{"formula": "α-quartz SiO2", "sg": "P3221", "case": "B on Si's site next to Mg on Si's site, charge 0, spin 1/2, about C1 symmetry, nucleus: Si with 4 O at 1.57 to 1.66 Å, 4.27 Å from the atom with the most spin", "xc": "r²SCAN on HSE06 geometries", "remark": "the isotropic part lacks core polarization", "isotropic part of the ²⁹Si hyperfine tensor [MHz]": -0.96, "²⁹Si dipolar hyperfine coupling T (A∥ = a_iso + 2T) [MHz]": -0.28}
{"formula": "an adlayer of BH on Ru(10-15)", "case": "1.35 nm² cell", "xc": "r²SCAN+rVV10//rev-vdW-DF2", "average formation energy per adsorbed species at 0.7 per square nanometre, relative to BH3 and H2 in the gas phase [eV]": -2.47, "average formation energy per adsorbed species at 3.0 per square nanometre, relative to BH3 and H2 in the gas phase [eV]": -2.33, "average formation energy per adsorbed species at 5.9 per square nanometre, relative to BH3 and H2 in the gas phase [eV]": -2.25, "average formation energy per adsorbed species at 11.8 per square nanometre, relative to BH3 and H2 in the gas phase [eV]": -2.08, "average formation energy per adsorbed species at 14.8 per square nanometre, relative to BH3 and H2 in the gas phase [eV]": -2.03, "average formation energy per adsorbed species at 17.7 per square nanometre, relative to BH3 and H2 in the gas phase [eV]": -1.95}
{"formula": "Si0.5Ge0.5(100)-(2×1), with one Cl on each dimer atom", "case": "reaction Cl* + Ge2H6 → H* + GeH2(GeH3)Cl, 1.22 nm² cell, gas at 10 Pa", "xc": "transition-state theory on optB88-vdW//r²SCAN+rVV10", "remark": "r2SCAN+rVV10 missed its lab check on sticking probabilities; a lower path may exist; a lower, reacted state exists; one random arrangement of the alloy", "Arrhenius activation energy of the reaction from the adsorbed state at 250 °C [eV]": 1.23, "lg(k/s⁻¹) for the reaction starting from the adsorbed state, 250 °C": -0.3, "decadic logarithm of the reverse reaction rate constant, k in s⁻¹, at 250 °C": 3.6, "log10 of the reaction probability per impingement at T = 250 °C": -13.4}
{"formula": "reaction SiCl* + H* → HCl* + Si* on Ni/Si-terminated NiSi(111)", "xc": "rev-vdW-DF2", "remark": "this method missed its lab check", "reaction barrier referenced to the separately adsorbed reactants [eV]": 1.69}
{"formula": "amorphous multicomponent oxide with In, Ga and Zn cations in a mole ratio of 1:4:1", "case": "Ga atom (bonded to 4 O; 3.90 Å from the defect) (the lower in coupling of 2 such) at an O vacancy holding one H (charge -1; as H on metal; the missing O was bonded to 3 Ga; nearest metals Ga at 1.5 Å, Ga at 1.6 Å, Ga at 2.1 Å, Ga at 2.7 Å and Ga at 3.4 Å)", "xc": "r2SCAN", "remark": "such values missed their lab check; a learned potential made the glass; metals trap two of the electrons, and in HSE06 such forms are almost never as stable as charge +1", "NQCC C_Q for Ga-71 [MHz]": 17.1, "asymmetry parameter of the nuclear quadrupole interaction": 0.84}
{"formula": "the gas-phase abstraction VCl4 + H → VCl3 + HCl", "xc": "CCSD(T)//ωB97X-D3(BJ)", "remark": "the same calculation in ωB97M-V missed its lab check on transition metals' reaction enthalpies", "molar reaction enthalpy Δ_rH at T = 298 K [kJ mol⁻¹]": -123.2}
{"formula": "β-Si3N4(0001) with surface densities of 6.0 nm⁻² for NH2 and 6.0 nm⁻² for NH", "case": "band of the symmetric N-H stretch of weakly hydrogen-bonded NH2 bonded to Si (4 modes per cell) at the reacting site before the step N-H* + Hf(MeCp)2Me(OMe) → N-Hf(MeCp)2(OMe)* + CH4, A_cell = 1.5 nm²", "xc": "PBEsol", "remark": "not checked against measurements; rough, from few k-points", "integrated IR absorption intensity per cell, summed over both in-plane polarisations [km/mol]": 1000}
{"formula": "fcc Ir(111) / one sheet of graphene / fcc Ir(111) junction", "case": "listed from the bottom up, matched at 13:16:13 surface cells, strained by up to 0.2%, each crystal's close-packed rows turned from the last one's by 14° then 14°, the two leads aligned, taking the sheet's zigzag rows", "xc": "rev-vdW-DF2", "remark": "the same calculation in r2SCAN missed its lab check; an idealized interface; a layer is distorted or partly rebuilt; a lower structure may exist", "work of adhesion (between the graphene and the upper Ir) [J/m²]": 0.91}